DFT results

We ran HISS on a (1 1 0)-oriented MgCN2 surface (I-42d, #122) (12.6-Å-thick slab) (remark: doubtful: the cells may differ in a second way, such as a distortion that only some of them made, so their differences needn't come from the stated change) and found that its calculated lowest direct bandgap is 6.007 eV.
When a (1 1 0)-oriented ZnO surface (I4/m, #87) (11.6-Å-thick slab) is calculated with DFT (LDA), the calculated lowest direct bandgap is 1.390 eV. As measured, bulk ZnO (P63mc) has a band gap of 3.2 eV (bulk).
We ran DFT-HSE06 on a (11-20)-oriented LuLiTe2 surface (P-3m1, #164) (4.2-Å-thick slab) and found that its calculated lowest direct bandgap is 2.562 eV.
We ran DFT-PBEsol on Al2NP (Cm, #8) (remark: doubtful: the gap is so narrow that the bands may be crossed or inverted) and found that its calculated lowest direct bandgap is 0.119 eV.
When the (001) surface of NaSnF2Cl (P21/m) (7.7 Å film) is calculated with DFT-HSE06, the calculated lowest direct bandgap is 4.977 eV.
We ran HSE06+D3 on a 2D sheet of ZrTeSe4 (C2/m, #12) (thickness of 2 layers) and found that its calculated lowest direct bandgap is 1.298 eV.
We ran DFT-PBEsol on TiZrMgO5 (C2/m, #12) and found that its calculated lowest direct bandgap is 3.023 eV.
When a (1 0 1)-oriented Ga2Sr3O6 surface (I4/mmm, #139) (11.3-Å-thick slab) is calculated with DFT-HSE06, the calculated lowest direct bandgap is 3.553 eV.
We ran DFT-HSE06 on a (11-20)-oriented TiLiCsF6 surface (P312, #149) (10.6-Å-thick slab) and found that its calculated lowest direct bandgap is 4.548 eV.
We ran DFT-HSE06 on a (11-20)-oriented HgBeS2 surface (R3m, #160) (3.7-Å-thick slab) and found that its calculated lowest direct bandgap is 3.495 eV.
When a (1 0 0)-oriented RhLaGeO surface (P4/nmm, #129) (8.2-Å-thick slab) is calculated with DFT-HSE06, the calculated lowest direct bandgap is 0.683 eV.
We ran DFT-HSE06 on K4H3F (I4/mmm) and found that its calculated lowest direct bandgap is 4.847 eV.
When a (111)-oriented slab of Mg8SiSn3 (thickness ~12 Å, Hg replacing the outermost Mg atoms) is calculated with HISS+SOC (remark: doubtful: the gap is so narrow that the bands may be crossed or inverted), the calculated lowest direct bandgap is 0.067 eV.
We ran DFT-r2SCAN on a (0 1 0)-oriented InZnGeAs3 surface (Cm, #8) (4.1-Å-thick slab) and found that its calculated lowest direct bandgap is 1.523 eV.
When LaAs2 (P21/c) is calculated with HISS+SOC, the calculated lowest direct bandgap is 1.401 eV.
We ran HSEsol on a (10-10)-oriented SnSc2MgO6 surface (P-3m1, #164) (8.7-Å-thick slab) and found that its calculated lowest direct bandgap is 2.953 eV.
When the (100) surface of Mg2HgZn2Se5 (I-4m2) (8.3 Å film) is calculated with HSEsol, the calculated lowest direct bandgap is 2.208 eV.
We ran DFT-HSE06 on the (100) surface of YRhAu2 (I-4m2) (8.3 Å film) (remark: doubtful: the gap is so narrow that the bands may be crossed or inverted) and found that its calculated lowest direct bandgap is 0.059 eV.
When a (0 0 1)-oriented AuNa2RbO2 surface (Pnnm, #58) (10.1-Å-thick slab) is calculated with DFT-HSE06, the calculated lowest direct bandgap is 2.074 eV.
When a (1 1 0)-oriented Sn3CdTe4 surface (P4/mmm, #123) (12.4-Å-thick slab) is calculated with DFT-HSE06 (remark: doubtful), the calculated lowest direct bandgap is 0.708 eV. Measurements on Sn3CdTe4 (rock salt, Fm-3m) find an optical gap of 0.8 eV (film, direct, optical transmittance).
When PdRb2H2 (I4/mmm, #139) is calculated with evGW0@PBEsol, the calculated lowest direct bandgap is 2.259 eV.
When the (10-10) surface of Po (R-3m) (5.5 Å film) is calculated with DFT-r2SCAN (remark: doubtful: the gap is so narrow that the bands may be crossed or inverted), the calculated lowest direct bandgap is 0.064 eV.
We ran HISS on AgAsS (Pnma) and found that its calculated lowest direct bandgap is 1.008 eV.
When the (11-20) surface of KHS (R3m) (4.9 Å film) is calculated with mBEEF, the calculated lowest direct bandgap is 3.774 eV.